With optB88-vdW, we obtain for Mn2Co3NiAu2N (space group Fmm2, No. 42) (remark: doubtful: it includes the strain energy of another functional's geometry) an excess enthalpy over a mechanical mixture of I4/mmm Mn2Ni4Au2N and I4/mmm Mn2Co4Au2N of 5.919 meV/atom. Calculations on a substitutional Se impurity at the Ti site in barium orthotitanate (Ba2TiO4) (space group P21/c, No. 14) (1 of 4 replaced) with MACE-MPA-0 (machine-learned potential) yield an energy of substitution of 7.54 eV. Calculations on the (001) face of pyrite-type rhodium dioxide (14.4 Å thin film) with DFT-r2SCAN yield a DOS within ~0.2 eV of EF of 0.829 states/eV per atom. With DFT-r2SCAN, we obtain for a substitutional S impurity at the Ge site in pyrite-type GeN2 (1 of 8 replaced) an energy of substitution of 4.75 eV. With rMS-RPBEl, we obtain for Pd3Ni5 (space group R-3m, No. 166) (remark: doubtful: it includes the strain energy of another functional's geometry) a formation energy from the elements of 0.04 eV atom⁻¹. With SevenNet-l3i5 (machine-learned potential), we obtain for the (100) face of Hf2N2Se (space group Immm, No. 71) (3.6 Å thin film) a γ_surf of 0.94 J m⁻². With DFT-r2SCAN, we obtain for a neutral In antisite on the As site (site 2 of 3) in ordered In0.125Ga0.875P0.625As0.375 (space group Cm, No. 8) (32-atom supercell, referenced to the pure elements) (remark: doubtful) a defect formation energy of 2.47 eV. Calculations on the (100) face of Ta4AlSi (space group I422, No. 97) (9.3 Å thin film) with SOGGA yield a DOS within ~0.2 eV of EF of 0.854 states/eV per atom. Calculations on TiNi3Si4 (space group Pmc21, No. 26) with PET-OMat-S (machine-learned potential) yield a G_Hill of 62.08 GPa, a Young's modulus (Voigt–Reuss–Hill average) of 163.7 GPa and a ν_VRH of 0.319. With r²SCAN-L, we obtain for the (100) face of ordered GaP0.4Sb0.6 (space group Imm2, No. 44) (6.2 Å thin film) an electron affinity (EA) of 4.65 eV. With PET-MAD-S 1.6 (machine-learned potential), we obtain for Hf5BN4 (space group I4/m, No. 87) an atomic volume of 12.1 Å^3/atom. Calculations on the (100) face of Mo3CoNi2Si3 (space group Imm2, No. 44) (7.4 Å thin film) with HSE12 (remark: doubtful: it includes the strain energy of another functional's geometry) yield a γ_surf of 2.00 J m⁻².